| formula | space group | system | theory | net unpaired spin inside the atomic Voronoi polyhedron [electrons] |
|---|---|---|---|---|
| rutile tin dioxide | P42/mnm, no. 136 | Fe-on-Sn substitution (Fe_Sn), charge 0, spin 2, about D2h symmetry, nucleus: Fe with 6 O at 1.91 to 2.06 Å, part of the defect and with the most spin | r2SCAN on HSE06 geometries | 3.537 |